DFT results

We ran GW (G0W0@PBE) on Mg2C (space group Fm-3m) (-3.6% uniaxial strain along [001], other dimensions held) and found that its calculated smallest direct gap is 2.173 eV.
When MgCd2SnO4 (space group Amm2) (+2% uniaxial strain along [010]) is calculated with HSE06@PBE, the calculated smallest direct gap is 1.253 eV.
When AlSc2In3N6 (space group P31m) (lattice fixed to that of In3AlGa2N6) is calculated with PBE, the calculated smallest direct gap is 1.471 eV.
When TiKRbCl6 (space group F-43m) (under uniaxial strain of +0.5% in the [001] direction) is calculated with GW (G0W0@PBEsol), the calculated smallest direct gap is 4.705 eV.